r2SCAN+D3(BJ) run on GaAl4Zn3 in R-3m (remark: doubtful: it includes the strain energy of another functional's geometry) finished: formation energy = 0.1 eV/atom